First-principles data

crystal  case  functional  remark  Fermi level above the amorphous InGaZnO$_4$ VBM at which charge states +4 and +3 have equal formation energy [eV]
near-interface C_O plus F in an a-Al$_2$O$_3$/a-InGaZnO$_4$ stack  6.3 angstroms inside the InGaZnO$_4$ (amorphous) from interface 2  DFT (r2SCAN)  one site in one model; the glass itself may hold the carrier; includes a wider rearrangement of the stack; the same calculation in HSE06 missed its lab check  0.58
near-interface O vacancy with 2 N substituting for 2 adjacent O in model 2 of a-SiO$_2$ on a-InGaZnO$_4$  2.3 angstroms inside the InGaZnO$_4$ (amorphous) from interface 1  HISS  one site in one model; one charge is only metastable; the glass itself may hold the carrier; a nearby site is lower; a lower state of another sort isn't counted; includes a wider rearrangement of the stack; an unsure charge correction; its depth differs with its charge; the same calculation in HSE06 missed its lab check  4.15